| Crystal | Symmetry | Case | Theory | Remark | Result |
|---|---|---|---|---|---|
| Cu2VTeS3 | Cm | +1.5% (001) biaxial strain, out-of-plane dimension fixed | mBEEF | - | density of states N(E) averaged over approximately E_F ± 0.2 eV 0.556 states/eV per atom |
| Cd4Zn2S3Se3 | P3m1 | - | DFT-PBEsol | without LO-TO splitting | maximum zone-center phonon frequency (no LO-TO splitting) 319 cm^-1 |
| LaZnIn2 | P4/mmm | - | TPSS | doubtful: it includes the strain energy of another functional's geometry | ΔE_f -0.37 eV/atom |
| NaAlS2 | I-42d | - | DFT-PBEsol | - | m_h* (harmonic average over directions) 0.737 mₑ; isotropic shear modulus μ (Hill approximation) 11.80 GPa; VRH Young's modulus 31.91 GPa; elastic modulus C11 81.87 GPa; elastic modulus C12 28.92 GPa |
| Sc2InGaN4 | P4mm | - | MGGAC | - | calculated min. direct gap 1.204 eV |
| In3Ga5P2As6 | R3m | +1.6% (0001) biaxial strain, out-of-plane dimension fixed | mBEEF | doubtful: the gap is so narrow that the bands may be crossed or inverted | calculated VBM–CBM gap 0.14 eV |
| Cu4PtAl5 | P4/mmm | - | hybrid DFT (HSE06) | - | V/N 13.6 Å^3/atom |
| K6Au2IBr3 | C2 | - | DD-r2SCANH | - | calculated VBM–CBM gap 5.19 eV |